DFT results

We ran r2SCAN meta-GGA on rhombohedral Ni3PtGa4 (space group R3, No. 146) and found that its L* is 79, its CIELAB a* (+ red, − green) is -1, its yellowness (b*) is 6 and its CIE 1976 a,b chroma is 6.
When tetragonal Gd2IrPb (space group P4/mmm, No. 123) is calculated with r2SCAN meta-GGA, the L* is 79, the CIELAB a* (+ red, − green) is -1, the yellowness (b*) is 5 and the CIE 1976 a,b chroma is 5.
We ran r2SCAN meta-GGA on Ta2BAs (space group P63/mmc) and found that its L* is 74, its CIELAB a* (+ red, − green) is 2, its yellowness (b*) is 6 and its CIE 1976 a,b chroma is 6.
When tetragonal NiRh2 (space group P4/nmm, No. 129) is calculated with r2SCAN meta-GGA, the L* is 91, the CIELAB a* (+ red, − green) is 1, the yellowness (b*) is 2 and the CIE 1976 a,b chroma is 2.
When trigonal Bi3AuSe2 (space group P-3m1, No. 164) is calculated with r2SCAN+rVV10, the L* is 87, the CIELAB a* (+ red, − green) is -1, the yellowness (b*) is 2 and the CIE 1976 a,b chroma is 2.
We ran r2SCAN+rVV10 on monoclinic CaIn2Bi3 (space group C2/c, No. 15) and found that its L* is 88, its CIELAB a* (+ red, − green) is 0.00, its yellowness (b*) is 2 and its CIE 1976 a,b chroma is 2.
We ran r2SCAN meta-GGA on Ba2Pt4InSn3 (space group P-4m2) and found that its L* is 83, its CIELAB a* (+ red, − green) is -5, its yellowness (b*) is 18 and its CIE 1976 a,b chroma is 18.
When Mg2Pd3Cu (space group P4/mmm) is calculated with r2SCAN meta-GGA, the L* is 82, the CIELAB a* (+ red, − green) is 2, the yellowness (b*) is 4 and the CIE 1976 a,b chroma is 5.
We ran r2SCAN+rVV10 on monoclinic La6SbP2Te3 (space group C2/m, No. 12) and found that its L* is 59, its CIELAB a* (+ red, − green) is -2, its yellowness (b*) is -5 and its CIE 1976 a,b chroma is 5.
We ran r2SCAN meta-GGA on orthorhombic YAu2Si (space group Pnma, No. 62) and found that its L* is 77, its CIELAB a* (+ red, − green) is -1, its yellowness (b*) is -1 and its CIE 1976 a,b chroma is 1.
We ran r2SCAN meta-GGA on monoclinic Sc2HfZr3N6 (space group C2/m, No. 12) and found that its L* is 93, its CIELAB a* (+ red, − green) is -16, its yellowness (b*) is 64 and its CIE 1976 a,b chroma is 65.
We ran r2SCAN meta-GGA on La4Ni13C4 (space group Cmmm) and found that its L* is 76, its CIELAB a* (+ red, − green) is 1, its yellowness (b*) is 0.00 and its CIE 1976 a,b chroma is 1.
We ran r2SCAN meta-GGA on orthorhombic Ca2AgGe3 (space group Fmmm, No. 69) and found that its L* is 74, its CIELAB a* (+ red, − green) is -3, its yellowness (b*) is -1 and its CIE 1976 a,b chroma is 4.
When tetragonal CaVNiP2 (space group I-4m2, No. 119) is calculated with r2SCAN meta-GGA, the L* is 73, the CIELAB a* (+ red, − green) is 0.00, the yellowness (b*) is 9 and the CIE 1976 a,b chroma is 9.
We ran r2SCAN+rVV10 on monoclinic La6As2PS3 (space group C2/m, No. 12) and found that its L* is 55, its CIELAB a* (+ red, − green) is -9, its yellowness (b*) is -8 and its CIE 1976 a,b chroma is 12.
When monoclinic Ba5Au2O2 (space group C2/m, No. 12) is calculated with r2SCAN+rVV10, the L* is 66, the CIELAB a* (+ red, − green) is 6, the yellowness (b*) is 47 and the CIE 1976 a,b chroma is 47.
When rhombohedral YbPb2P2 (space group R-3m, No. 166) is calculated with r2SCAN+rVV10, the L* is 68, the CIELAB a* (+ red, − green) is 3, the yellowness (b*) is -3 and the CIE 1976 a,b chroma is 4.
We ran r2SCAN meta-GGA on Hf2Zn3 (space group Cmcm) and found that its L* is 72, its CIELAB a* (+ red, − green) is 3, its yellowness (b*) is 2 and its CIE 1976 a,b chroma is 4.
When tetragonal Ta2Mo (space group I4/mmm, No. 139) is calculated with r2SCAN meta-GGA, the L* is 78, the CIELAB a* (+ red, − green) is 1, the yellowness (b*) is 1 and the CIE 1976 a,b chroma is 2.
We ran r2SCAN meta-GGA on orthorhombic Y12Cu5In (space group Immm, No. 71) and found that its L* is 78, its CIELAB a* (+ red, − green) is 3, its yellowness (b*) is 3 and its CIE 1976 a,b chroma is 5.
When monoclinic Ti2Rh3Zn2 (space group C2/m, No. 12) is calculated with r2SCAN meta-GGA, the L* is 76, the CIELAB a* (+ red, − green) is 1, the yellowness (b*) is -3 and the CIE 1976 a,b chroma is 3.
When hexagonal Zr5Ge3 (space group P63/mcm, No. 193) is calculated with r2SCAN meta-GGA, the L* is 76, the CIELAB a* (+ red, − green) is 3, the yellowness (b*) is 0.00 and the CIE 1976 a,b chroma is 3.
We ran r2SCAN meta-GGA on tetragonal SrMg4Au5 (space group P4/mmm, No. 123) and found that its L* is 90, its CIELAB a* (+ red, − green) is -3, its yellowness (b*) is -2 and its CIE 1976 a,b chroma is 4.
We ran r2SCAN meta-GGA on Ti2Pt8Ge (space group Immm) and found that its L* is 82, its CIELAB a* (+ red, − green) is -2, its yellowness (b*) is -1 and its CIE 1976 a,b chroma is 2.